HSE06 on r2SCAN geometries predicts that heavily doped InGaZnO4 (R3m) in which 3.1×10²¹ boron atoms per cm³ replace 25% of the zinc atoms (Ga/Zn layer-ordered crystal, periodic neutral dopants on Cs sites, pristine r2SCAN cell, no SOC) (remark: not checked against measurements; the host is distorted throughout the cell; another form is close in energy, and other methods may prefer it; the valence band edge is ill-defined) has a shift on doping of the lowest level into which the valence band edge splits of -0.330 eV, a spectral weight of the lowest level into which the valence band edge splits of 7 %, a shift on doping of the second-lowest level into which the valence band edge splits of 0.033 eV and a spectral weight of the second-lowest level into which the valence band edge splits of 35 %. TASK on r2SCAN geometries predicts that Si (Fd-3m) doped with 0.463 at.% substitutional N (2.3×10²⁰ cm⁻³) (neutral dopants in a periodic supercell, lattice constants fixed at the undoped r2SCAN values, 3m site symmetry, without SOC) (remark: not checked against measurements; another form is close in energy, and other methods may prefer it) has a shift on doping of the lowest level into which the valence band edge splits (majority spin) of -0.026 eV, a spectral weight of the lowest level into which the valence band edge splits (majority spin) of 64 %, a shift on doping of the second-lowest level into which the valence band edge splits (majority spin) of 0.060 eV and a spectral weight of the second-lowest level into which the valence band edge splits (majority spin) of 28 %. TASK on r2SCAN geometries gives In2O3:F (Ia-3, [F] = 4.8×10²⁰ cm⁻³, 1.04% of O sites) (periodically repeated neutral dopants, lattice constants fixed at the undoped r2SCAN values, no SOC) (remark: not checked against measurements) a shift on doping of the lowest level into which the valence band edge splits of -0.151 eV, a spectral weight of the lowest level into which the valence band edge splits of 8 %, a shift on doping of the second-lowest level into which the valence band edge splits of -0.004 eV and a spectral weight of the second-lowest level into which the valence band edge splits of 90 %. HSE06 on r2SCAN geometries gives Ge (Fd-3m) doped with 1.56 at.% substitutional Zn (6.8×10²⁰ cm⁻³) (regularly spaced neutral dopants, constrained to the pristine r2SCAN cell, no SO coupling, CBM assigned to the L point) (remark: not checked against measurements) a shift on doping of the lowest level into which the valence band edge splits of -0.811 eV, a spectral weight of the lowest level into which the valence band edge splits of 8 %, a shift on doping of the second-lowest level into which the valence band edge splits of 0.244 eV and a spectral weight of the second-lowest level into which the valence band edge splits of 90 %. TASK on r2SCAN geometries predicts that cubic SrTiO3 (Pm-3m) containing 2.1×10²¹ cm⁻³ substitutional Sb on Ti sites (12.5% site fraction) (periodically repeated neutral dopants, lattice constants fixed at the undoped r2SCAN values, no SOC) (remark: not checked against measurements; forms that distort the whole host were lower) has a shift on doping of the lowest level into which the valence band edge splits of -0.384 eV, a spectral weight of the lowest level into which the valence band edge splits of 34 %, a shift on doping of the second-lowest level into which the valence band edge splits of -0.129 eV and a spectral weight of the second-lowest level into which the valence band edge splits of 65 %. r2SCAN on r2SCAN+rVV10 geometries gives 2H-MoTe2 (P63/mmc) with As on 6.25% of the Te sites (1.6×10²¹ cm⁻³) (bulk layered crystal, periodic array of neutral dopants, at the undoped r2SCAN+rVV10 lattice, no spin-orbit coupling) (remark: not checked against measurements; its carriers are neither clearly free nor bound; the valence band edge is ill-defined) a shift on doping of the lowest level into which the valence band edge splits of -0.373 eV, a spectral weight of the lowest level into which the valence band edge splits of 35 %, a shift on doping of the second-lowest level into which the valence band edge splits of 0.427 eV and a spectral weight of the second-lowest level into which the valence band edge splits of 60 %. LAK on r2SCAN geometries gives cubic SrTiO3 (Pm-3m) containing 2.1×10²¹ cm⁻³ substitutional H on O sites (4.17% site fraction) (periodically repeated neutral dopants, lattice constants fixed at the undoped r2SCAN values, no SOC) (remark: not checked against measurements) a shift on doping of the lowest level into which the valence band edge splits of -0.581 eV, a spectral weight of the lowest level into which the valence band edge splits of 8 %, a shift on doping of the second-lowest level into which the valence band edge splits of -0.373 eV, a spectral weight of the second-lowest level into which the valence band edge splits of 9 %, a shift on doping of the third-lowest level into which the valence band edge splits of -0.075 eV and a spectral weight of the third-lowest level into which the valence band edge splits of 38 %.